[harmonic transition-state theory on RPBE//rev-vdW-DF2] CH3CCCCH2(ads) → CH2CCCCH2(ads) + H(ads) on CoSi2(110) with mixed Co/Si termination: log10 of the forward rate constant in s⁻¹ at 200 °C = 3.0, log10 of the forward rate constant in s⁻¹ at 300 °C = 4.7, log10 of the forward rate constant in s⁻¹ at 400 °C = 5.9, log10 of the reverse rate constant in s⁻¹ at 300 °C, per site at unit coverages = 10.2
[ωB97M-V/SMD//B3LYP-D4] Ti–O bond cleavage in Ti(OH)2F-OTi(OH)3 (a cluster model of TiO2) by H3PO4 in aqueous solution, 3 additional explicit water molecules, 1 M etchant, pathway in which the metal first binds the incoming group (remark: this method missed its lab check; no saddle was found, so a constrained structure stands in for it; includes the metal's uptake of water; the metal may hold too few waters; forms with a further bridge, which can be much lower, were left out): ΔE(TS3, Ti–O cleavage) relative to isolated reactants = -53.0 kJ mol⁻¹
[ωB97M(2)//PBE0-D3(BJ)] the gas-phase reaction Rh(acac)(chd) → Rh(chd) + acac, acac: acetylacetonato, chd: 1,3-cyclohexadiene (remark: not checked against measurements; a structure keeps a stray imaginary mode): reaction enthalpy for bond cleavage at 298 K = 467.4 kJ mol⁻¹
[RPBE at r²SCAN's lattice] sapphire (Al2O3), N_i, charge -1, C1 symmetry, local vibrational mode: the highest of 2, mainly a stretch of O-N (remark: its lab check passed, but had no case like this): harmonic frequency ω = 998 cm^-1
[ωB97M-V with measured sublimation enthalpies] reaction 1/2 [RuF5]2(g) + 5 Al(CH3)3(g) → Ru(s) + 5 Al(CH3)2F(g) + 5 CH3(g) (remark: this method missed its lab check): 298 K reaction enthalpy = -3.35 eV
[transition-state theory on ωB97M-V//r²SCAN+rVV10] amorphous Ta2O5 surface with an OH density of 4.7 nm⁻², reaction O-H* + MoOCl4 → O-MoOCl3* + HCl, cell footprint 1.27 nm², gas pressure set to 10 Pa (remark: r2SCAN+rVV10 missed its lab check on sticking probabilities; a lower path may exist; a proton moves first, over the path's highest saddle; includes a surface proton's move; one patch of a glass that a learned potential made; other bonds change too; the slab has a lower form): activation energy of the reaction from the adsorbed state, from the local Arrhenius slope at 250 °C = 0.29 eV, log10(k/s⁻¹) from the adsorbed state at 250 °C = 9.7
[r²SCAN on r²SCAN+rVV10 geometries] unsupported (111) nanosheet comprising 5 cationic layers of m-ZrO2 (P21/c), adsorbate density 1 NH3/49 Å² on each face (remark: not checked against measurements): surface energy σ (mean of both faces, relative to the crystal and free NH3 at 0 K) = 0.9 J/m², excess energy over the bulk monoclinic (P21/c) polymorph and free NH3 molecules at 0 K = 275.2 meV per cation, energy of adsorption on the initially bare film, per NH3 (negative when energetically favoured) = -1.382 eV
[DFT (r2SCAN)] indium gallium oxide (amorphous, 2 In per 1 Ga), O atom (bonded to 2 In and 1 Ga at 1.81 to 2.13 Å), defect-free quenched configuration #1 (remark: such values missed their lab check; a learned potential made the glass): NQCC C_Q for ¹⁷O = 5.96 MHz, electric-field-gradient (EFG) asymmetry η = 0.44
[HSE06 on r²SCAN geometries] amorphous In-Ga-Zn oxide (In:Ga:Zn = 2:1:1), Ga atom (bonded to 4 O at 1.83 to 1.89 Å) (the 2nd highest in coupling of 3 such), defect-free, quenched sample 6 (remark: such values missed their lab check; a learned potential made the glass): NQCC C_Q for Ga-71 = 16.1 MHz
[hybrid DFT (HSE06)] β-Si3N4, O_N–C_Si complex, charge 0, spin 1/2, on the N site with 3 Si at a mean 1.73 Å, about Cs symmetry, nucleus: C with 3 N at 1.44 to 1.46 Å, part of the defect and with the most spin: ¹³C isotropic hyperfine parameter a_iso = 203 MHz, dipolar part of the ¹³C hyperfine interaction, (A∥ − A_iso)/2 = 74.4 MHz, Voronoi atomic spin population ρ = 0.643 electrons, s contribution to the site's PAW-sphere spin magnetisation = 0.040 electrons, spin-up minus spin-down p occupation in the atom's PAW sphere = 0.382 electrons
[binary-encounter-Bethe (BEB) theory on Hartree-Fock orbitals with an ωB97M-V threshold] gaseous Ti(OH)3, name: trihydroxotitanium (remark: not checked against measurements; Hartree-Fock's electronic state may differ from DFT's): total electron ionization cross section at 8 eV = 0.0118 Å², total electron ionization cross section at 10 eV = 0.124 Å², total electron ionization cross section at 12 eV = 0.231 Å², total electron ionization cross section at 15 eV = 0.822 Å², total electron ionization cross section at 20 eV = 2.46 Å², total electron ionization cross section at 30 eV = 5.10 Å²
[HSE06 ΔSCF on r²SCAN+rVV10 geometries] gaseous bis(dimethylamino)dimethylsilane (SiMe2(NMe2)2), Si atom (bonded to 2 N and 2 C), in the isolated-molecule limit: binding energy E_b of the silicon 2p3/2 level with respect to the vacuum level on a scale anchored to one measured peak = 105.97 eV, Si 2p3/2 BE shift from Si with 4 bonded H neighbors in SiH4 vapor = -1.13 eV